Computed values

Task: estimate the HSE12s result for MnAl (Pm-3m).
Answer: theoretical electronic band gap 0.00 eV

Q: What does PBEsol give for a (11-20) surface slab of PtAu3 (t_film ≈ 7 Å, surface ∥ parent {110}_cubic)?
A: The theoretical electronic band gap is 0.00 eV.

Task: estimate the HSE06 result for a (010) film of Au3In2Sn (about 8 Å thick (on the ordered crystal's own axes), with Sb for the outermost In).
Answer: theoretical electronic band gap 0.00 eV

Task: estimate the HSE06 result for the (11-20) surface of Zr2Zn2GaAl (P-6m2) (8.5 Å film).
Answer: theoretical electronic band gap 0.00 eV

Task: estimate the vdW-DF3-opt2 result for Au2As2SeS (Pc).
Answer: theoretical electronic band gap 0.37 eV

Task: estimate the HSE06 result for the (110) facet of Zr3Te (P4/mmm) (t_film = 7.8 Å).
Answer: theoretical electronic band gap 0.00 eV

Task: estimate the HISS result for the (010) facet of PbO (P2_12_12_1) (t_film = 8.2 Å).
Answer: theoretical electronic band gap 3.40 eV
In the lab, bulk PbO (phase not stated) shows a band gap of 2.76 eV.

Q: What does HSE06 give for the (001) surface of Pb2SO4F2 (C2/c) (12.3 Å film)?
A: The theoretical electronic band gap is 5.27 eV.

Task: estimate the r2SCANh result for TaTe4Cl (C2/c).
Answer: theoretical electronic band gap 0.59 eV

Q: What does r2SCAN+rVV10 give for the (100) facet of Pb3Sn2S4Se (I4mm) (t_film = 8.3 Å) (remark: doubtful: the cells may differ in a second way, such as a distortion that only some of them made, so their differences needn't come from the stated change)?
A: The theoretical electronic band gap is 1.12 eV.

Q: What does PBEsol give for the (110) facet of MgHfIr2 (Fm-3m) (t_film = 6.7 Å)?
A: The theoretical electronic band gap is 0.00 eV.

Task: estimate the HISS+SOC result for the (110) facet of Pb2Sn2S3Se (P4mm) (t_film = 8.8 Å).
Answer: theoretical electronic band gap 0.99 eV

Task: estimate the HSE06 result for the (010) facet of SrZrSe3 (Pnma) (t_film = 5.9 Å).
Answer: theoretical electronic band gap 2.32 eV

Task: estimate the HSE06+D3(BJ) result for Sb2Ga2SSe5 (Cm).
Answer: theoretical electronic band gap 0.65 eV

Q: What does HSEsol give for the (100) facet of Bf-TiB (t_film = 6.5 Å)?
A: The theoretical electronic band gap is 0.00 eV.
In the lab, bulk TiB (Pnma) shows a band gap of 0 eV (a metal, no gap).

Q: What does HISS give for the (100) facet of CsGdTe4 (P4/nbm) (t_film = 6.8 Å)?
A: The theoretical electronic band gap is 1.77 eV.

Q: What does HSE06 give for the (110) facet of MgHfPt2Bi2 (I-42d) (t_film = 4.6 Å)?
A: The theoretical electronic band gap is 0.47 eV.

Task: estimate the HSE03 result for the (11-20) facet of Ru2PtNiAl4 (R-3m) (t_film = 6.3 Å).
Answer: theoretical electronic band gap 0.00 eV

Q: What does r2SCAN+D4 give for the (11-20) facet of In2AlN3 (P-3m1) (t_film = 4.7 Å)?
A: The theoretical electronic band gap is 0.00 eV.

Task: estimate the r2SCAN+SOC result for Ag2HgGeS2Se2 (Fmm2).
Answer: theoretical electronic band gap 0.23 eV

Q: What does PBEsol give for the (010) facet of Na2Li2NpO5 (Cm) (t_film = 6.7 Å)?
A: The theoretical electronic band gap is 0.22 eV.

Q: What does r2SCAN give for Ti5Co4Cu (P4/mmm)?
A: The theoretical electronic band gap is 0.00 eV.

Task: estimate the HSEsol result for a (110) surface slab of CuAl5 (~9 Å thick ({111} of the parent cubic lattice), outermost Al replaced by Mg).
Answer: theoretical electronic band gap 0.00 eV

Task: estimate the HSE06 result for the (110) facet of Nb2W6Mo3 (C2/m) (t_film = 8.8 Å).
Answer: theoretical electronic band gap 0.00 eV